First-principles data

[r2SCAN ΔSCF on HSE06 geometries] SiO₂/Si(001) system with nitrogen incorporation, Si atom (bonded to 1 O at 1.63 Å, 1 F at 1.64 Å and 2 Si at 2.33 to 2.34 Å; bonded to the added F; 1.3 Å into the Si from the interface) at a regular Si-Si bond with added 2 F (charge 0; 1.3 Å into the Si from the interface) in a stack (remark: atoms' shifts narrowly missed their lab check; one small model of the interface; the frozen core made Si's shifts 12% too large in test molecules): XPS binding-energy shift of Si 2p from the same atom's defect-free value = 1.06 eV
[r2SCAN ΔSCF on HSE06 geometries] SiO₂ on the {0001} faces of 4H-SiC (structural model 2), Si atom (bonded to 3 O at 1.60 to 1.63 Å and 1 C at 1.86 Å; 1.2 Å into the amorphous SiO2 from the interface at the C face (000-1) of 4H-SiC) in a stack (remark: atoms' shifts narrowly missed their lab check; one small model of the interface; the frozen core made Si's shifts 12% too large in test molecules; includes this model's interface dipole): Si 2p binding energy shift relative to the average inside the 4H-SiC = 1.88 eV
[r2SCAN ΔSCF] diamond cubic Si (space group Fd-3m), As on Si's site next to As on Si's site, charge 0, atom: Si with 3 Si at 2.34 to 2.36 Å and 1 As at 2.40 Å, 2.4 Å from the defect (remark: such values missed their lab check; one k-point can split like atoms by about 0.3 eV; the frozen core may make Si's shifts 10 to 20% too large): Si 2p core-level shift relative to the perfect crystal = 0.24 eV, initial-state component of the silicon 2p XPS chemical shift, referenced to the defect-free host = 0.28 eV, screening contribution to the Si 2p binding-energy shift with respect to the pristine crystal = -0.04 eV
[PBEsol ΔSCF on r2SCAN geometries] alpha-quartz SiO2 (space group P3221), S on O's site next to a vacancy of O, charge 0, atom: Si with 2 O at 1.62 to 1.63 Å, 1 S at 2.09 Å and 1 Si at 2.39 Å, 1.3 Å from the defect (remark: such values missed their lab check; the frozen core may make Si's shifts 10 to 20% too large): Si 2p core-level shift relative to the perfect crystal = -0.96 eV
[HSE06 ΔSCF] m-HfO₂(001)/a-SiO₂ heterostructure, Si atom (bonded to 1 H at 1.53 Å and 4 O at 1.70 to 1.74 Å; bonded to the added H; 0.6 Å into the amorphous SiO2 from the interface) at interstitial H (charge -1; 0.8 Å into the amorphous SiO2 from the interface) in a stack (remark: atoms' shifts narrowly missed their lab check; one small model of the interface; the frozen core made Si's shifts 12% too large in test molecules): Si 2p chemical shift from the average binding energy in the bulk-like region of the amorphous SiO₂ in the absence of the defect = -1.54 eV
[HSE06 ΔSCF] HfO2/SiO2 on Si(110), Si atom (bonded to 3 O at 1.62 to 1.64 Å and 1 Si at 2.31 Å; 1.3 Å from the defect's centre; 2.1 Å into the amorphous SiO2 from the Si/SiO2 interface at the channel's upper face) at an O vacancy (charge 0; 2.5 Å into the amorphous SiO2 from the Si/SiO2 interface at the channel's upper face) in a stack (remark: atoms' shifts narrowly missed their lab check; one small model of the interface; the frozen core made Si's shifts 12% too large in test molecules): XPS binding-energy shift of Si 2p from the same atom's defect-free value = -0.58 eV
[HSE06 ΔSCF on r2SCAN geometries] 4H-SiC (space group P63mc), Cl on C's site next to interstitial F, 4H polytype, charge 0, on the C site with 4 Si at 1.88 to 1.90 Å, atom: Si with 3 C at 1.85 Å and 3 Si at 2.48 to 2.54 Å, 2.7 Å from the defect (remark: such values missed their lab check; the frozen core may make Si's shifts 10 to 20% too large): silicon 2p core-electron binding energy minus its value at the same site in the defect-free lattice = -1.32 eV, Si 2p XPS chemical shift vs. the mean of all silicon sites in the defect-free crystal = -1.34 eV